Calculations on hexagonal Pt$_3$B (P6$_3$/mcm) with r2SCAN meta-GGA yield a density ρ of 18.22 g/cc, an atomisation energy per atom of 6.03 eV atom⁻¹ and a density of states at the Fermi level of 0.33 per eV per atom.

With r2SCAN meta-GGA, we obtain for La2O(CN2)2 (C2/c) a density ρ of 4.96 g/cc, an energy relative to competing phases of -2 meV/atom and an atomisation energy per atom of 6.48 eV atom⁻¹.

Calculations on monoclinic Ba$_2$MnFeO$_5$ (Cc) with r2SCAN meta-GGA yield a density ρ of 6.03 g/cc and an atomisation energy per atom of 5.33 eV atom⁻¹.

With HSE06 hybrid DFT, we obtain for orthorhombic Ba$_3$Ho$_2$O$_6$ (Cmcm) a density ρ of 6.85 g/cc and an energy relative to competing phases of 35 meV/atom.